Simulation summary

Task: estimate the r2SCAN+rVV10 result for monoclinic KInGa₂I₄ (space group P2/m).
Answer: E_hull 118 meV per atom, cohesive energy 2.59 eV/atom, mass density 4.35 g/cm^3 and formation enthalpy with spin-orbit coupling -0.647 eV/atom

Q: What does r2SCAN+rVV10 give for In3AsSe3 (space group Pmn21)?
A: The EFG V_zz (As) is -2.66 ×10²¹ V/m², the electric field gradient asymmetry η at the arsenic nucleus is 0.51, the As NQCC (absolute value) is 20.0 MHz and the max. NQR freq. (As) is 10.4 MHz.

Q: What does r2SCAN give for hexagonal Sc₄SbN₃ (space group P6₃/mmc)?
A: The bulk elastic modulus is 153 GPa.

Task: estimate the r2SCAN result for monoclinic Sr₂Cu(BO₃)₂ (space group P2₁/c).
Answer: Cu NQCC (absolute value) 16.8 MHz, max. NQR freq. (Cu) 8.64 MHz, EFG V_zz (B) 2.73 ×10²¹ V/m², electric field gradient asymmetry η at the boron nucleus 0.21, B NQCC (absolute value) 2.68 MHz and max. NQR freq. (B) 1.35 MHz

Q: What does r2SCAN give for tetragonal MgHf₂Ti (space group P4/mmm)?
A: The Re(ε) at 633 nm is -4.6 and the imaginary part of the dielectric constant at a wavelength of 633 nm is 23.

Q: What does r2SCAN+U give for orthorhombic Ba₂Fe₆O₁₁ (space group Pnnm)?
A: The density of states effective mass for electrons is 13 m_0, the effective DOS N_c (T = 300 K) is 1.1e+21 cm^-3, the energy separation to the next conduction band of the same spin is 0.00 eV, the valence band DOS mass is 13 m_0, the valence-band effective DOS at 300 K is 1.1e+21 cm^-3 and the energy offset ΔE to the next same-spin valence band is 0.02 eV.

Q: What does r2SCAN+rVV10 give for C20H25NO4 (space group P1)?
A: The density of states effective mass for electrons is 5.8 m_0, the effective DOS N_c (T = 300 K) is 3.5e+20 cm^-3, the energy distance from the lowest conduction band to the next is 1.10 eV, the hole eff. mass is 2.1 m_0, the valence band DOS mass is 3.7 m_0 and the valence-band effective DOS at 300 K is 1.8e+20 cm^-3.

Q: What does r2SCAN give for UFe2Ni (space group P4/mmm)?
A: The EFG V_zz (Fe) is -2.37 ×10²¹ V/m², the electric field gradient asymmetry η at the iron nucleus is 0.35, the EFG V_zz (Ni) is -5.05 ×10²¹ V/m², the electric field gradient asymmetry η at the nickel nucleus is 0.00, the Ni NQCC (absolute value) is 19.8 MHz and the max. NQR freq. (Ni) is 9.90 MHz.

Q: What does r2SCAN give for trigonal Li₂AmF₆ (space group P3̄1m)?
A: The electron effective mass is 23.00 m_0.

Q: What does r2SCAN give for tetragonal ZrRuGa₅ (space group P4/mmm)?
A: The heat of formation is -0.5 eV/atom.

Q: What does r2SCAN give for orthorhombic Pd₃Sn₂Sb (space group Cmcm)?
A: The bulk elastic modulus is 118 GPa.

Task: estimate the r2SCAN result for orthorhombic PtCu₂Au (space group Pmmm).
Answer: calculated energy band gap 0.0 eV

Q: What does r2SCAN give for tetragonal SrCu₈P₄ (space group I4/m)?
A: The free-carrier plasma energy without interband screening is 3.50 eV, the lowest unscreened intraband plasma energy over electric-field directions is 2.81 eV, the lowest-energy plasmon is 16.27 eV, the fraction of incident sunlight absorbed by an opaque specimen is 55 %, the visible transmittance T_vis at a film thickness of 10 nm is 33 % and the hyperbolic window width is 0.00 eV.

Task: estimate the r2SCAN+rVV10 result for YMg2Sb2 (space group P-3m1).
Answer: V/N 27 Å³ per atom

Q: What does r2SCAN give for tetragonal CoRhPt₂ (space group P4mm)?
A: The Re(ε) at 633 nm is -22 and the imaginary part of the dielectric constant at a wavelength of 633 nm is 26.

Task: estimate the r2SCAN result for tetragonal Mn₂Pd₉Bi (space group P4/mmm) (remark: metallic, and in good metals electrons carry most of the heat).
Answer: bulk-to-shear modulus ratio 3.13, compressional wave velocity 4.42 km s⁻¹, v_t 2.09 km s⁻¹, average speed of sound 2.35 km s⁻¹, T_D 280 K and minimal lattice thermal conductivity (k_min) 0.77 W m⁻¹ K⁻¹